First-principles data

| Crystal | Symmetry | Functional | Result |
|---|---|---|---|
| TiFeCoZn | Pmmm | r2SCAN meta-GGA | CIELAB lightness L* 80; a* -2; b* coordinate in CIELAB colour space -1; C*_ab 3 |
| Ag4Au | C2/m | r2SCAN meta-GGA | 4d-projected local density of states at the Fermi level per eV per silver atom 0.037; 5d-projected local density of states at the Fermi level per eV per gold atom 0.069 |
| MgFeSn2O6 | P1 | r2SCAN+U | Fe-projected spin moment magnitude from a calculation with spin-orbit coupling 3.42 Bohr magnetons |
| FeCo4Pt | P6/mmm | r2SCAN meta-GGA | saturation magnetization 1.75 T; degree of spin polarisation at the Fermi energy -60 % |
| C10H10Cl4I2N2O2U | C2/m | r2SCAN+rVV10 | ⟨q_Bader⟩(Cl) -0.67 e |
| Sr2CuZrS5 | Cmc21 | r2SCAN meta-GGA | copper electric field gradient (V_zz) -3.81 ×10²¹ V/m²; η_Q(Cu) 0.56; absolute value of eQV_zz/h at the copper nucleus 20.3 MHz; position of the highest-frequency peak in the copper NQR spectrum 10.7 MHz; zirconium electric field gradient (V_zz) -4.83 ×10²¹ V/m²; η_Q(Zr) 0.45 |
| Ba2La3Si7 | P-62m | r2SCAN meta-GGA | ε_1 at 633 nm 6.1; absorptive part ε_2 of the complex permittivity for 633 nm light 20 |
| RbMoH2Cl8 | P-1 | r2SCAN+U+rVV10 | rubidium electric field gradient (V_zz) 4.25 ×10²¹ V/m²; η_Q(Rb) 0.76; absolute value of eQV_zz/h at the rubidium nucleus 13.7 MHz; position of the highest-frequency peak in the rubidium NQR spectrum 7.50 MHz; molybdenum electric field gradient (V_zz) -13.0 ×10²¹ V/m²; η_Q(Mo) 0.80 |